First-principles data

crystal; symmetry; system; method; calculated smallest valence-to-conduction band gap at the same k-point [eV]; observed
GeSi2; Imm2; (100) face, 7.8 Å film, hydrogen-capped; PBE; 1.284; -
ordered Ge0.75Si0.25; P6_3mc; (10-10) face, 7.0 Å film, hydrogen-capped; HSE06@PBE; 1.730; -
Si2P2S; Cmc2_1; (010) face, 12.5 Å film; HSE06; 2.115; -
Cd3SeS2; Imm2; (100) face, 10.4 Å film; HSE06@PBE; 2.289; -
KCl; -; (001) face, 9.3 Å film; PBEsol; 5.011; bulk KCl (NaCl type, Fm-3m): band gap = 8.5 eV
B2NP; R3m; (11-20) surface, 7.3 Å film; LDA; 0.768; -
ordered Ge0.25Si0.75; C2/m; -; PBE; 0.982; -
In2S3; R-3; (11-20) face, 6.5 Å film; PBE+D3; 1.901; bulk In2S3 (β, tetragonal, spinel type, I41/amd): smallest direct gap = 2.03 eV
In3GaTeSe3; Cm; -; HSE06@PBE; 0.848; -
double perovskite MgLa2TiO6; -; (010) face, 11.1 Å film; PBEsol; 3.038; -
orthorhombic CsPbBr3; -; (010) face, 9.3 Å film; PW91; 3.278; -
LuYO3; P3m1; (11-20) face, 7.2 Å film; HSE06@PBE; 4.467; -
β-Ge3N4; P63/m; (0001) surface, 4.6 Å film; HSE06@PBE; 1.607; -
LiSrSb; Pnma; (010) surface, 9.5 Å film; PBE0@PBE; 2.270; -
KSb; P2_1/c; -; HSE06@PBE; 1.058; band gap = 0.9 eV
fluorite-type BaCl2; -; -; LDA; 5.173; -